Computed values

PBE0-D3(BJ) gives the gas-phase reaction Si(NiPr2)(OMe)3 → Si(NHiPr)(OMe)3 + propene (remark: not checked against measurements) a heat of reaction at 298 K (ΔH, negative if exothermic) of 70.4 kJ mol⁻¹ and an entropy of reaction at 298 K and 1 bar of 198 J/(mol K). r²SCAN-D4//PBE0-D3(BJ) predicts that the gas-phase reaction PH2(SiMe3) → PH + SiHMe3 (remark: not checked against measurements) has a heat of reaction at 298 K (ΔH, negative if exothermic) of 240.9 kJ mol⁻¹. r²SCAN-D4//ωB97X-D3(BJ) predicts that WCl6 + BH3 → WHCl5 + BH2Cl (gas-phase ligand exchange) (remark: not checked against measurements) has a heat of reaction ΔH at 298 K of -0.1 kJ mol⁻¹. r²SCAN-D4//ωB97X-D3(BJ) predicts that the gas-phase reaction Ru(C2H5)Cp(CO)2 + Si(OH)(CH3)(OSiH3)2 → Ru(OSi(CH3)(OSiH3)2)Cp(CO)2 + C2H6 (second reactant: a molecular model of a silanol beside a methyl; surface modeled: a low-k organosilicate) (remark: not checked against measurements) has a heat of reaction ΔH at 298 K of -21.8 kJ mol⁻¹.